1. Tl2AlInSe4 (space group I-42m): rev-vdW-DF2 (remark: doubtful: it includes the strain energy of another functional's geometry) formation energy -0.63 eV/atom
2. TaWSe4 (space group C2/m): WC (remark: doubtful) density of states within about 0.4 eV of the Fermi level 0.449 states/eV per atom
3. Ge, (111) face, 13.3 Å film with H-terminated surfaces: PBEsol electron affinity 4.24 eV
4. Al4GeO8 (space group C2/m), (001) face, 22.8 Å slab: AM05 (remark: doubtful: it includes the strain energy of another functional's geometry) surface energy 1.83 J/m2
5. TaNbN2 (space group P-6m2), (11-20) face, 5.9 Å slab: PBE work function 3.96 eV
6. Cu3Al4 (space group C2/m), (100) face, 17.4 Å slab: PBE density of states within about 0.2 eV of the Fermi level 0.350 states/eV per atom
7. AlBN2 (space group Cm), neutral B interstitial, 32-atom cell: PBE net spin moment of the cell 1 μB, largest spin moment on one atom 0.216 μB
8. Hg2Zn2S3Se (space group P3m1): PET-MAD-S 1.6 (machine-learned potential) formation energy -0.56 eV/atom
9. Nb8As5P3 (space group P1): PET-OMAD-S (machine-learned potential) shear modulus (Hill average) 81.71 GPa, Young's modulus (Hill average) 210.3 GPa, highest zone-centre vibration of the computed cell 361.4 cm⁻¹, energy of mixing from NbP and NbAs in the I41md structure 10.71 meV/atom
10. Y2O3 (space group R-3c), (0001) face, 10.1 Å slab: PBE mean distance to the nearest neighbour 2.175 Å, distance between the film's outermost nuclei 8.697 Å, shortest distance between two atoms 2.069 Å
11. TlBiSe2 (space group R-3m), (11-20) face, 10.8 Å slab: PBE mean distance to the nearest neighbour 2.961 Å, distance between the film's outermost nuclei 8.759 Å, shortest distance between two atoms 2.796 Å
12. PdNiGeSi (space group Pmc21): SevenNet-0 (machine-learned potential) lowest optical phonon at the zone centre (negative if imaginary) 75.33 cm⁻¹
13. Bi2O2Se (space group I4/mmm), neutral Cu interstitial, 25-atom simulation cell, with respect to the elemental phases: PBEsol (remark: doubtful: it includes the strain energy of another functional's geometry) formation energy 1.21 eV
14. orthorhombic SiS2, P replacing S, 1 out of 24: PBE+D3(BJ) net spin moment of the cell 1 μB, largest spin moment on one atom 0.313 μB
15. ScZnAlO4 (space group Imma), neutral Zn-on-Sc antisite, 28-atom cell: LDA mean outward shift of the defect site's first shell of neighbours -0.023 Å, largest shift of a host atom 0.030 Å
16. Mg2Cl3Br (space group P-6m2), (11-20) surface, 10.8 Å film: PBEsol mean distance to the nearest neighbour 2.429 Å, distance between the film's outermost nuclei 9.918 Å, shortest distance between two atoms 2.316 Å
17. SrPbTi2O6 (space group Fm-3m): PBE mean electronic relative permittivity 7.436, long-wavelength refractive index (mean over directions) 2.727, birefringence (extraordinary less ordinary index) 0.000; vs lab value: Pb0.5Sr0.5TiO3 (alloy): refractive index = 2.27 (film, at 532 nm)
18. Th4AsP3Te4 (space group I-42m): LDA (remark: doubtful) density of states within about 0.4 eV of the Fermi level 0.275 states/eV per atom
19. NaCl (space group I4/mmm): PBE theoretical band gap 5.00 eV; vs lab value: NaCl (Fm-3m): band gap = 9.0 eV
20. YbTlSSe (space group R3m), (11-20) face, 4.2 Å slab: PBE (remark: doubtful) density of states within about 0.2 eV of the Fermi level 1.081 states/eV per atom
21. Cu2InAlO4 (space group C2/m), neutral missing O atom (next to 2 Al, 1 Cu and 1 In), 32-atom supercell, -0.5% in-plane biaxial strain, (001)-oriented in the ordered crystal's frame: PBEsol mean outward shift of the defect site's first shell of neighbours -0.099 Å, largest shift of a host atom 0.829 Å
22. beta-GaS, neutral missing S atom, +1% biaxial strain in the (0001) plane, 32-atom supercell: PBE+D3(BJ) theoretical widest gap near the Fermi level 0.498 eV, theoretical gap between filled and empty levels 0.498 eV; vs lab value: undoped GaS (P63/mmc): band gap = 2.4 eV (approximate)
23. Ga6PNAs3Sb (space group Cm): r2SCAN (remark: doubtful: it includes the strain energy of another functional's geometry) formation energy -0.28 eV/atom
24. body-centered cubic Ta, (110) face, 7.0 Å slab: LDA (remark: doubtful: it includes the strain energy of another functional's geometry) surface energy 2.68 J/m2; vs lab value: Ta (Im-3m): mean surface energy = 2.5 J/m² (solid at melting point)
25. Hf3ZrO8 (space group I-42m), neutral Zr-on-Hf antisite (site 2 of 2), 48-atom cell, from the pure elements: MACE-MPA-0+D3(BJ) (machine-learned potential) formation energy 0.63 eV
26. NdLaBr4 (space group C2/m), isolated sheet, 1-layer: LDA net magnetic moment 0.68 μB/atom
27. Mo4SSeTe6 (space group P3m1), neutral missing Mo atom (site 2 of 4), 36-atom simulation cell: r2SCAN+rVV10 (remark: doubtful: the moment doesn't fit the electron count, so bands are partly filled on this k-mesh) theoretical gap between filled and empty levels 0.000 eV
28. Sn2GeSi (space group C2/m): PBE+D3 (remark: doubtful: it includes the strain energy of another functional's geometry) formation energy 0.10 eV/atom
29. Li4SSe (space group R-3m): LDA theoretical band gap 2.82 eV
30. MoN (space group I4/mmm): PET-OMat-S (machine-learned potential) formation energy -0.27 eV/atom; vs lab value: MoN (phase not stated): formation enthalpy = -17 kcal/mol, or -0.369 eV/atom
31. hcp Ag, (0001) face, 19.1 Å slab: PBE work function 4.37 eV; vs lab value: Ag (Fm-3m): work function = 4.7 eV (photoelectric)
32. CoAl (space group R-3m), (10-10) face, 6.2 Å slab: PBE density of states within about 0.2 eV of the Fermi level 0.968 states/eV per atom, spin polarisation near the Fermi level -34.67 %, largest spin moment on one atom 1.071 μB